DFT results

SevenNet-0 (machine-learned potential) gives orthorhombic Mn₄Fe₂Si₅Ge (#44) an arithmetic mean of the Voigt and Reuss shear moduli of 48.56 GPa, an E_VRH of 134.1 GPa, a highest Γ-point phonon frequency of the simulation cell of 438.2 1/cm, an energy of mixing ΔE_mix (reference states: Mn₂FeGe₃ and Mn₂FeSi₃, both in space group Cmmm) of -9.449 meV/atom, a Poisson's ratio from the Hill-averaged bulk and shear moduli of 0.380 and a longitudinal sound speed in the polycrystalline material of 6.808 km/s.

PET-OMat-S (machine-learned potential) predicts that hexagonal MoTaAlC (#186) has an arithmetic mean of the Voigt and Reuss shear moduli of 100.9 GPa, an E_VRH of 254.5 GPa, a C11 of 293.7 GPa, a C12 of 81.29 GPa, a C13 of 142.2 GPa and a C33 of 283.1 GPa.